DFT results

## ZnO (space group P63mc), basal 90° Shockley partial, Burgers vector 1/3⟨1-100⟩, line along ⟨11-20⟩, glide plane (0001), lowest core structure found, dipole array with cores 15 Å apart
DFT (r2SCAN) results
remark: not checked against measurements
minimum relative change in atomic Voronoi volume at the O core, relative to bulk: -4.5 %
most positive relative deviation of an atom's Voronoi cell volume from its bulk value at the O core: 10.8 %

## cadmium telluride (CdTe) (space group F-43m), 30° Shockley partial dislocation, Burgers vector 1/6⟨112⟩, line along ⟨110⟩, glide plane (111), core structure: shuffle set, without the glide set's core column, dipole array with cores 21 Å apart
DFT (r2SCAN) results
remark: not checked against measurements
minimum relative change in atomic Voronoi volume at the Cd core, relative to bulk: -3.1 %
most positive relative deviation of an atom's Voronoi cell volume from its bulk value at the Cd core: 40.4 %

## gallium antimonide (GaSb) (space group F-43m), 30° Shockley partial dislocation, Burgers vector 1/6⟨112⟩, line along ⟨110⟩, glide plane (111), core structure: Ga core: glide set, with its core atoms paired along the line; Sb core: glide set, unreconstructed, dipole array with cores 21 Å apart
DFT (r2SCAN) results
remark: not checked against measurements
minimum relative change in atomic Voronoi volume at the Ga core, relative to bulk: -5.3 %
most positive relative deviation of an atom's Voronoi cell volume from its bulk value at the Ga core: 9.7 %

## gallium arsenide (GaAs) (space group F-43m), 90° Shockley partial dislocation, Burgers vector 1/6⟨112⟩, line along ⟨110⟩, glide plane (111), core structure: glide set, with the single-period reconstruction, dipole array with cores 20 Å apart
DFT (r2SCAN) results
remark: not checked against measurements
minimum relative change in atomic Voronoi volume at the Ga core, relative to bulk: -5.5 %
most positive relative deviation of an atom's Voronoi cell volume from its bulk value at the Ga core: 6.9 %

## BAs (space group F-43m), perfect 60° dislocation, Burgers vector 1/2⟨110⟩, line along ⟨110⟩, glide plane (111), core structure: glide set, with a 5/7 ring and a single period, dipole array with cores 17 Å apart
DFT (r2SCAN) results
remark: not checked against measurements
minimum relative change in atomic Voronoi volume at the As core, relative to bulk: -8.2 %
most positive relative deviation of an atom's Voronoi cell volume from its bulk value at the As core: 24.0 %

## silicon carbide (SiC) (space group F-43m), interstitial-type Frank partial dislocation, Burgers vector 1/3⟨111⟩, line along ⟨110⟩, fault plane (111), lowest core structure found, dipole array with cores 15 Å apart
DFT (r2SCAN) results
remark: not checked against measurements
minimum relative change in atomic Voronoi volume at the C core, relative to bulk: -13.1 %
most positive relative deviation of an atom's Voronoi cell volume from its bulk value at the C core: 12.3 %

## vanadium (V) (space group Im-3m), pure edge ⟨100⟩ dislocation, Burgers vector ⟨100⟩, line along ⟨011⟩, glide plane (011), dipole array with cores 19 Å apart
DFT-PBEsol results
remark: not checked against measurements
minimum Voronoi atomic volume deviation from the bulk value in the core region: -10.5 %
max[(V_Voronoi − V_bulk)/V_bulk] over core atoms: 21.8 %

## tantalum (Ta) (space group Im-3m), screw dislocations with b = 1/2⟨111⟩, Burgers vector 1/2⟨111⟩, line along ⟨111⟩, dipole array with cores 25 Å apart
DFT-PBEsol results
remark: not checked against measurements
minimum Voronoi atomic volume deviation from the bulk value in the core region: -0.3 %
max[(V_Voronoi − V_bulk)/V_bulk] over core atoms: 2.4 %

## boron phosphide (BP) (space group F-43m), full 60° dislocation, Burgers vector 1/2⟨110⟩, line along ⟨110⟩, glide plane (111), core structure: glide set, with a 5/7 ring and a single period, dipole array with cores 16 Å apart
DFT (r2SCAN) results
remark: not checked against measurements
minimum relative change in atomic Voronoi volume at the B core, relative to bulk: -10.1 %
most positive relative deviation of an atom's Voronoi cell volume from its bulk value at the B core: 17.4 %

## ruthenium (Ru) (space group P63/mmc), ⟨a⟩ edge dislocation on the basal plane, Burgers vector 1/3⟨11-20⟩, line along ⟨1-100⟩, glide plane (0001), dipole array with cores 23 Å apart
DFT-PBEsol results
remark: not checked against measurements
minimum Voronoi atomic volume deviation from the bulk value in the core region: -5.0 %
max[(V_Voronoi − V_bulk)/V_bulk] over core atoms: 11.8 %
dislocation core width of the edge component, 25–75% disregistry: 7.0 angstrom

## silver (Ag) (space group Fm-3m), 1/2⟨110⟩ dislocation of 60° character, Burgers vector 1/2⟨110⟩, line along ⟨110⟩, glide plane (111), dipole array with cores 25 Å apart
DFT-PBEsol results
remark: not checked against measurements
minimum Voronoi atomic volume deviation from the bulk value in the core region: -2.2 %
max[(V_Voronoi − V_bulk)/V_bulk] over core atoms: 5.8 %
dislocation core width of the edge component, 25–75% disregistry: 12.4 angstrom

## iridium (Ir) (space group Fm-3m), 1/2⟨110⟩ dislocation of 60° character, Burgers vector 1/2⟨110⟩, line along ⟨110⟩, glide plane (111), dipole array with cores 24 Å apart
DFT-PBEsol results
remark: not checked against measurements
minimum Voronoi atomic volume deviation from the bulk value in the core region: -3.2 %
max[(V_Voronoi − V_bulk)/V_bulk] over core atoms: 8.1 %
dislocation core width of the edge component, 25–75% disregistry: 10.3 angstrom

## niobium (Nb) (space group Im-3m), 1/2⟨111⟩ mixed dislocation with a character angle of 71°, Burgers vector 1/2⟨111⟩, line along ⟨111⟩, glide plane (110), dipole array with cores 23 Å apart
DFT-PBEsol results
remark: not checked against measurements
minimum Voronoi atomic volume deviation from the bulk value in the core region: -4.1 %
max[(V_Voronoi − V_bulk)/V_bulk] over core atoms: 10.0 %
dislocation core width of the edge component, 25–75% disregistry: 6.4 angstrom

## gallium phosphide (GaP) (space group F-43m), interstitial-type Frank partial dislocation, Burgers vector 1/3⟨111⟩, line along ⟨110⟩, fault plane (111), lowest core structure found, dipole array with cores 19 Å apart
DFT (r2SCAN) results
remark: not checked against measurements
minimum relative change in atomic Voronoi volume at the P core, relative to bulk: -10.7 %
most positive relative deviation of an atom's Voronoi cell volume from its bulk value at the P core: 12.8 %